Computed values

GGA-PBEsol predicts that the tetragonal InGa₂P₂Sb (100) surface (No. 119) (t_film = 8.2 Å) has a surface energy of 0.63 J/m².
GGA-PBEsol predicts that the hexagonal TaVN₂ (112̄0) surface (No. 187) (t_film = 5.7 Å) has a surface energy of 3.25 J/m².
optB86b-vdW gives the (010) surface of PtGe2 (Pnnm) (15.5 Å film) (remark: doubtful: it includes the strain energy of another functional's geometry) a surface energy of 1.41 J/m².
GGA-PBEsol gives the hexagonal TiCuSb (112̄0) surface (No. 194) (t_film = 9.0 Å) a surface energy of 1.11 J/m².
RPBE predicts that the rutile hafnium dioxide (001) surface (t_film = 6.4 Å) (remark: doubtful: it includes the strain energy of another functional's geometry) has a surface energy of 1.38 J/m².
GGA-PBE predicts that the rhombohedral LiNbS₃ (112̄0) surface (No. 161) (t_film = 12.6 Å) has a surface energy of 0.26 J/m².
PET-MAD-S 1.6 (machine-learned potential) gives the (111) surface of cubic SrF2 (Fm-3m) (10.2 Å film) a surface energy of 0.44 J/m². In experiments on the (111) surface of SrF2 (Fm-3m), the surface energy is 0.42 J/m² (single crystal, (111) face, cleavage).
GGA-PBEsol predicts that the zincblende iron mononitride (110) surface (No. 216) (t_film = 8.9 Å) (remark: doubtful) has a surface energy of 1.67 J/m².